Calculated properties

According to r²SCAN+rVV10, hexagonal ordered W₀.₅Mo₀.₅S₂ in P-6m2, no. 187 (ε_biax = +1.5% in the (0001) plane) has an electron band mass of 0.60 m₀.
At the SCAN level, monoclinic HfGeSiO₆ in P2, no. 3 shows an electron band mass of 0.62 m₀.
According to PBEsol, rhombohedral ordered MgS₀.₅Se₀.₅ in R-3m, no. 166 (ε_biax = -2.4% in the (11-20) plane) has an electron band mass of 0.32 m₀.
At the PBEsol level, orthorhombic SnGe₂O₆ in C222, no. 21 (in the SnSi₂O₆ lattice) shows an electron band mass of 0.43 m₀.
According to r2SCAN, trigonal CaCd₂P₂ in P-3m1, no. 164 (under 1.5 GPa pressure) has an electron band mass of 0.18 m₀.
According to PBEsol, perovskite CsCdF₃ has an electron band mass of 0.40 m₀.
At the PBEsol level, Zn6GaAl3O12 in Cm (+2% biaxial strain in the (001) plane, other dimensions held) shows an electron band mass of 0.23 m₀.
According to GLLB-SC, monoclinic ordered Ge₀.₅Si₀.₅O₂ in C2, no. 5 has an electron band mass of 0.70 m₀.
At the PBEsol level, trigonal ScCuO₂ in P3m1, no. 156 shows an electron band mass of 0.47 m₀.
According to GLLB-SC, an atomically thin sheet of SnO has an electron band mass of 0.52 m₀.
Measurements on unstrained SiC (alpha, wurtzite, P63mc) find an electron mass of 0.6 m_e (300 K). At the PBE level, 8H-SiC in P6₃mc, no. 186 (ε_biax = -1.5% in the (0001) plane) shows an electron band mass of 0.38 m₀.
At the PBE+D3(BJ) level, KCuH2O2 in C2 (at 10 GPa) shows an electron band mass of 0.72 m₀.
According to WC, orthorhombic Cd₃SeTe₂ in Imm2, no. 44 has an electron band mass of 0.05 m₀.
At the PBEsol level, Rb2AgSb in Cmcm (+1.6% biaxial strain in the (100) plane) shows an electron band mass of 0.27 m₀.
According to AM05, InYSc2N4 in Pmm2 has an electron band mass of 0.35 m₀.
According to r²SCAN+rVV10, monoclinic ThTi₂O₆ in C2/c, no. 15 has an electron band mass of 2.98 m₀.
At the PBEsol level, Al5PAs4 in Cm (on the lattice of Ga5PAs4) (remark: doubtful) shows an electron band mass of 0.31 m₀.
At the PBE level, monoclinic Zn₃S₂Se in Cm, no. 8 shows an electron band mass of 0.14 m₀.
At the mBJ level, HfZrO4 in P-4m2 shows an electron band mass of 1.26 m₀.
According to PBE+D3(BJ), monoclinic ordered MoSeTe₀.₂₅S₀.₇₅ in Cm, no. 8 (uniaxial strain ∥ [100]: +1%) (remark: doubtful) has an electron band mass of 0.59 m₀.
According to rev-vdW-DF2, monoclinic ordered HfS₀.₂₅Se₁.₇₅ in Cm, no. 8 (ε_biax = +1.2% in the (100) plane) (remark: doubtful) has an electron band mass of 0.49 m₀.
According to LDA, orthorhombic ordered Sn₀.₅Ge₀.₅N in Ima2, no. 46 (ε_biax = -1.5% in the (001) plane) has an electron band mass of 0.26 m₀.
According to PBE, tetragonal ordered Cd₀.₂Zn₀.₈S in I-4m2, no. 119 has an electron band mass of 0.16 m₀.
At the PBE level, monoclinic ordered GaP₀.₁₂₅As₀.₈₇₅ in Cm, no. 8 shows an electron band mass of 0.02 m₀.